DFT results

rhodium aluminide (Pm-3m, No. 221), Ta diffusion by exchange with a vacancy, on the Rh sublattice, in a pair with one Rh vacancy; RPBE on r2SCAN geometries; magnetic moment of Ta (in the lowest state): 0 μB